First-principles data

According to r2SCAN+rVV10, a substrate-free GeO2 film (tetragonal rutile, P42/mnm) with (101) orientation and 6 layers of cations (2×1 cell of 46 Å² with 1 (O → 2 Cl) exchanges per face) (remark: not checked against measurements) has a tensile (+) or compressive (−) surface stress along the cell's 8.81 Å axis of -0.23 N/m, a τ⊥ (surface stress normal to the 8.81 Å cell edge, tension positive) of 1.17 N/m and a magnitude of the surface shear stress along the 8.81 Å cell edge of 0.66 N/m.
At the TASK level, O vacancy close to the Ge(001)/Al2O3 interface (6.0 Å into amorphous Al2O3 from interface 2, the lower (001) face of Ge against Al2O3, site bonded to 3 Al) (remark: one site in one model; includes a wider rearrangement of the stack; not converged with the cell's size; a lower structure may be missing; the same calculation in HSE06 missed its lab check) shows an effective correlation energy U_eff at charge state +1 of 0.06 eV.
According to r2SCAN on HSE06 geometries, the gallium-magnesium pair (GaAl–MgAl) in alpha-aluminum oxide (charge 0, spin 1/2, about C1 symmetry, nucleus: O with 3 Al at 1.87 to 2.01 Å and 1 Ga at 1.89 Å, 2.85 Å from the atom with the most spin) has a ¹⁷O quadrupole coupling constant of -2.93 MHz and an integrated spin magnetization in the atom's Voronoi volume of 0.026 electrons.
At the rev-vdW-DF2 level, RuCl2(CO)3 adsorbed on Ru(0001) with an Zn precoverage of 15.7 nm⁻² (slab area 1.59 × 10⁻¹⁴ cm² per cell) (remark: this method missed its lab check on clean surfaces; it may split as it lands; an adsorbed state may be short-lived; the clean surface's cell may differ in width) shows a weakening of adsorption relative to the clean surface (positive if weaker) of 2.63 eV.
At the PBEsol + Kubo-Greenwood level, antisite disorder in FeSi2 (iron disilicide) in P4/mmm (chemical long-range order 0.74 (1 ordered, 0 random), started with aligned moments, static atoms, averaged over all directions) (remark: not checked against measurements; the true value may be far higher, owing to localization; the host has few or slow carriers, so it may be off severalfold; not fully relaxed) shows a spin-up residual resistivity (spin parallel to the initial moments) of 620 uOhm cm and a spin-down residual resistivity (spin antiparallel to the initial moments) of 760 uOhm cm.
According to LAK on r2SCAN geometries, In2O3:I (Ia-3, [I] = 9.5×10²⁰ cm⁻³, 2.08% of O sites) (non-SOC calculation, ordered array of neutral impurities, host at its undoped r2SCAN lattice constants) (remark: the same calculation in HSE06 missed its lab check) has a computed Δ(EC − EV) on doping for the host-like band edges of 0.082 eV.
According to r2SCAN+rVV10, the reaction Ti-O + NH3 → Ti-NH2 + H-O of one molecule with one Ti-O bond in amorphous SrTiO3 (at one 1.98 Å bond picked for a low transition state and for a low product, with the attacked Ti bonded to 5 O, and the leaving O to 3 Ti and 1 Sr at angles of 96°, 107° and 156° to the bond, at the transition state) (remark: a learned potential made the glass; other bonds change too; the attacked bond doesn't fully break) has a Bader effective charge of the Ti being attacked of 2.21 e, a Bader charge on the leaving O atom of -1.37 e, a net Bader charge on the reacting molecule's N of -1.46 e and a net Bader charge on the transferring H of 0.54 e.
According to r2SCAN ΔSCF on r2SCAN+rVV10 geometries, a surface Hf atom (bonded to 3 O and 4 F, and to N of the adsorbate; 2.1 Å below the adsorbate-free surface's top heavy atom) beside intact adsorbed NH3 on HfO2(-111) (monoclinic, fluorinated, F coverage 18.3 nm⁻²) (at a coverage of 0.76/nm²) (remark: its lab check passed, but had no case like this; the surface is metastable, as it has a lower form; a bond of the surface opens; less sure for a transition metal in a compound) has a Hf 4f7/2 binding energy shift relative to the substrate peak of 1.03 eV, a Hf 4f7/2 initial-state shift vs. the substrate line of 0.76 eV and a Hf 4f7/2 XPS shift due to final-state effects, measured from the substrate's own peak of 0.27 eV.
At the r2SCAN ΔSCF on r2SCAN+rVV10 geometries level, a C atom (bonded to 3 H and In; 3.5 Å above the adsorbate-free surface's top heavy atom) of intact adsorbed InMe3 on OH-terminated m-ZrO2(-111) (4.5 bridging OH nm⁻²) (at a coverage of 0.75/nm²) (remark: not checked against measurements; a bond of the surface opens) shows a ΔBE(C 1s) vs. C bonded to 3 H and In in InMe3(g) of -1.47 eV, a C 1s ΔEi, initial-state part, relative to C bonded to 3 H and In in gaseous TMIn of -0.57 eV and a ΔEFS(C 1s) relative to C bonded to 3 H and In in gaseous InMe3 of -0.90 eV.
At the DFT-r2SCAN level, the silicon-zirconium pair (SiY–ZrY) in cubic yttria (charge -2, C1 symmetry, atom: the defect's Si, with 2 O as neighbours) shows a largest eigenvalue of the on-site force-constant matrix (all other atoms held fixed) of 18.1 eV/Å², an on-site force constant along the intermediate principal axis (all other atoms fixed) of 14.1 eV/Å² and a self-force constant along the softest principal axis with the rest of the lattice frozen of 5.01 eV/Å².
According to HSE06 on r2SCAN geometries, an O atom (bonded to 2 In and 2 Zn at 1.96 to 2.23 Å) in a-In-Zn-O (cation ratio In:Zn = 1:1) (melt-quench model no. 7, without defects) (remark: such values missed their lab check; a learned potential made the glass) has an oxygen-17 quadrupolar coupling C_Q of 5.02 MHz.
According to rev-vdW-DF2, the reaction MoCp(CO)2(NO)* → Mo(CO)2(NO)* + (Cp)* on Mo(321) precovered with 6.6 CO per nm² (1.67 nm² cell) (remark: this method missed its lab check on clean surfaces' barriers; the layer rearranges into a higher form than its reference, and a lower one may exist; only an estimate, as no saddle converged) has a transition-state energy relative to the adsorbed reactant of 3.66 eV and a transition-state energy relative to the gas-phase reactant of -1.33 eV.
According to RPBE//r2SCAN+rVV10, the reaction Ge-H* + MgCp2 → Ge-C5H5* + MgH(C5H5) (ligand's swap with surface hydrogen) on H-passivated Ge(100)-(2×1), each dimer atom bonded to one H (slab model with a 1.28 nm² lateral cell) (remark: not checked against measurements) has an E_ads before reaction (negative = bound) of 0.36 eV, an energy of the separated products relative to the separated reactants of 1.47 eV, a reaction energy for the lowest-energy site found, between separated reactants and separated products of 1.54 eV, a reaction energy excluding product desorption (separated reactants to adsorbed products) of 1.71 eV and an energy needed to release the adsorbed product into the gas phase of -0.25 eV.
At the HSE06 on r2SCAN+rVV10 geometries level, tetragonal (P42/nmc) HfO2 with Gd on 6.25% of the cation sites and compensating vacancies on 1.56% of the O sites (clamped to the polar phase's (001) plane at +1% biaxial strain, in its own lowest orientation, one quasi-random Hf30Gd2O63 cell) (remark: not checked against measurements; the tetragonal cell is distorted, and is tetragonal only on average; 4f levels left out) shows a highest occupied state relative to that of the polar Pca2_1 film (anion alignment) of 0.00 eV and a conduction band edge relative to that of the polar Pca21 film, with levels aligned at the anions of 0.95 eV.
At the rev-vdW-DF2 level, Rh(hfac)(CO)2* → Rh(CF3C(O)CC(CF3)O)(CO)2* + H* on Rh(211) with 5.6 NH nm⁻² preadsorbed (1.78 nm² cell, hfac: hexafluoroacetylacetonate) (remark: this method missed its lab check on clean surfaces' barriers; it binds differently on the clean surface) shows a coverage-induced shift of the transition-state energy from its clean-surface value, both relative to the gas phase of 1.22 eV.
According to LAK on r2SCAN geometries, an O atom (bonded to 3 In and 1 Zn; 3.77 Å from the defect) at an O vacancy (charge 0; the missing O was bonded to 3 In and 1 Zn; nearest metals In at 2.0 Å, In at 2.1 Å, In at 2.5 Å, Zn at 2.8 Å and In at 3.0 Å) in amorphous In-Zn oxide (In:Zn = 2:1) (remark: such values missed their lab check; a learned potential made the glass; it may ionize in a larger cell) has an oxygen-17 quadrupolar coupling C_Q of 1.98 MHz.